1. amorphous InGaZnO4, In atom (bonded to 6 O; 2.78 Å from the defect) at interstitial H (charge -1; as H on metal; nearest metals Zn at 1.7 Å, Zn at 1.7 Å, Ga at 2.2 Å, In at 2.8 Å and In at 3.0 Å): r2SCAN (remark: such values missed their lab check, which had only other elements; a learned potential made the glass; usually not the lowest form at this charge) ¹¹⁵In quadrupole coupling C_Q (eQV_zz/h) 172 MHz, asymmetry parameter of the nuclear quadrupole interaction 0.71
2. the reaction CCHC* → CHC* + C* on Ru(0001): RPBE//rev-vdW-DF2 (remark: not checked against measurements) ΔEr (each adsorbed species calculated separately) -0.27 eV
3. cubic PbY3C (Pm-3m, cubic), r2SCAN structure: PBEsol mean Fermi velocity vF 4.43 ×10⁵ m/s
4. lone W atom on a substrate-free h-BN monolayer with a four-atom hole left by taking out one N and its three nearest neighbours, where it lands: r2SCAN+rVV10 Bader partial charge of tungsten 2.15 e, atomic moment of tungsten by Hirshfeld analysis 1.28 Bohr magnetons, total magnetic moment 0 Bohr magnetons, shortest W–N distance d_min 1.98 Å, shortest W–B distance d_min 2.54 Å